SevenNet-l3i5 (machine-learned potential) predicts that U2SOTe2 (P-4m2) ((1+1) SL) has a highest phonon frequency at q = 0 for the cell used in the calculation of 403.6 cm⁻¹.

SevenNet-0+D3(BJ) (machine-learned potential) predicts that the calcium magnesium tin oxide CaMgSn2O6 (Amm2) ((1+1) SL) has a highest phonon frequency at q = 0 for the cell used in the calculation of 634.4 cm⁻¹.

PET-OMAD-S (machine-learned potential) predicts that the rubidium copper phosphide Rb2CuP (Cmcm) has a highest phonon frequency at q = 0 for the cell used in the calculation of 342.8 cm⁻¹.

PET-OMat-S (machine-learned potential) predicts that titanium orthosilicate (I41md) has a highest phonon frequency at q = 0 for the cell used in the calculation of 847.6 cm⁻¹.

DFT-PBEsol gives Be4IrAl (F-43m) a highest phonon frequency at q = 0 for the cell used in the calculation of 804.7 cm⁻¹, a median photon energy hν for optical transitions of 3.674 eV, a Voigt-Reuss-Hill Poisson ratio ν_VRH of 0.147, an isotropic aggregate V_P of 7.504 km/s, a transverse acoustic velocity v_T in polycrystalline form of 4.825 km/s and a Debye temperature from elastic constants of 748.2 K.

MACE-MPA-0 (machine-learned potential) gives intermetallic Mn2FeCo (Amm2) ((1+1) SL) a highest phonon frequency at q = 0 for the cell used in the calculation of 243.4 cm⁻¹.

PET-OMat-S (machine-learned potential) predicts that Cu3Ag3Sn2 (Pmm2) (1 + 1 superlattice) has a highest phonon frequency at q = 0 for the cell used in the calculation of 172.3 cm⁻¹.

MACE-MPA-0 (machine-learned potential) predicts that Ge2SnPbC2 (Imm2) ((1+1) SL) has a highest phonon frequency at q = 0 for the cell used in the calculation of 492.3 cm⁻¹.